Calculations on CH3CCH* dissociation to CH3CC* + H* on Si-terminated RhSi(011), a MnP-type structure indexed with b < a < c with rev-vdW-DF2 yield a length of the breaking C-H bond in the transition state of 1.60 Å, a ν‡ (magnitude of the imaginary frequency, fixed slab) of 779 cm-1, a net adsorbate charge at the transition state from Bader analysis of -1.54 e and an E_ZPE(TS) − E_ZPE(IS) of -0.15 eV.
Calculations on NbCl5 adsorbed on Si-terminated NbSi2(10-12) with rev-vdW-DF2 yield a vibrational zero-point energy change accompanying adsorption of 0.03 eV, a net charge of the adsorbed species by Bader analysis of -1.52 e, a ΔΦ_ads at an area of 1.53 nm² per adsorbate of 0.59 eV and a highest harmonic wavenumber of the adsorbate of 326 cm-1.
Calculations on an H atom (neighbours Ga at 1.66 Å (which has 4 O), Zn at 1.78 Å (3 O); nearest O at 2.56 and 2.65 Å) at an O vacancy holding one H (charge 0; as H on metal; the missing O was bonded to 2 Ga and 1 Zn; nearest metals Zn at 1.9 Å, Ga at 2.0 Å, Ga at 2.0 Å, Zn at 2.5 Å and Ga at 3.3 Å) in a-Ga-Zn-O (cation ratio Ga:Zn = 1:2) with r²SCAN (remark: not checked against measurements; a learned potential made the glass; it may ionize in a larger cell; this form is never the stable one in HSE06) yield an A_iso(¹H) of 55.6 MHz, a ¹H A-tensor principal value (smallest by absolute value) of 47.8 MHz, a ¹H hyperfine interaction along the principal axis of second-strongest coupling of 50.7 MHz and a ¹H HFCC (largest-magnitude principal component) of 68.4 MHz.
With r²SCAN, we obtain for an O atom (bonded to 1 In, 1 Ga and 2 Zn; 3.52 Å from the defect) at interstitial H (charge -1; as a hydroxyl; nearest metals Ga at 2.4 Å, In at 2.6 Å, Ga at 2.7 Å, Zn at 2.8 Å and In at 3.3 Å) in InGaZnO4 with an amorphous structure (remark: not checked against measurements; a learned potential made the glass; it may ionize in a larger cell; metals trap two of the electrons, and in HSE06 such forms are almost never as stable as charge +1; without the cell's charged background, about 0.2 eV higher per unit of positive charge; with the core hole its sign may differ) an initial-state chemical shift of the O 1s binding energy from its mean in the defect-free film of 0.12 eV and a ΔEB(O 1s, initial state) with respect to the same site in the defect-free cell of -0.38 eV.
With ωB97M-V//ωB97X-D3(BJ), we obtain for the gas-phase dissociative ionization e⁻ + RuCp(SiH3)(CO)2 → Ru(SiH3)(CO)2 + Cp⁺ + 2 e⁻ (remark: not checked against measurements) a 0 K thermochemical threshold energy of 12.92 eV.
Calculations on the solute element Si at the (0001)-oriented free surface of Ru in P63/mmc, no. 194 ((01-19) vicinal, no reconstruction, step B (close-packed, triangular microfacet), alternating A/B steps, average terrace width 10.5 Å, first-layer Si_Ru at mid-terrace, 1 Si/8.1 Å of step) with PBEsol yield a height relative to the unrelaxed terrace of -0.10 Å and a nearest Si–Ru separation of 2.57 Å.
Calculations on Ti on Hf's site in monoclinic HfO2 in P21/c (charge -1, spin 1/2, about C1 symmetry, nucleus: Ti with 7 O at 2.03 to 2.32 Å, part of the defect and with the most spin) with HSE06 (remark: transition-metal guests' couplings missed their lab check; much of the isotropic part may be the PAW potential's error; the orbital term is left out, and may be large) yield a principal value of A(⁴⁷Ti) with the smallest magnitude of 14.3 MHz, a ⁴⁷Ti hyperfine matrix eigenvalue with the second-largest absolute value of 39.1 MHz, a largest-magnitude principal value of the ⁴⁷Ti hyperfine tensor of 76.9 MHz and a core correction A1c to the isotropic ⁴⁷Ti HFCC of 61.6 MHz.
With optB88-vdW//rev-vdW-DF2, we obtain for the reaction AlH(CH3)2Cl* + TaCl4* → Al(CH3)2Cl* + TaHCl4* on the Al-terminated Al3Ta(110) surface (remark: the same calculation in rev-vdW-DF2 missed its lab check; the program warned about an electronic state; the barrier may be too low, as DFT didn't follow the whole path; a much lower path may exist) an Ea relative to separately adsorbed reactants of 1.49 eV.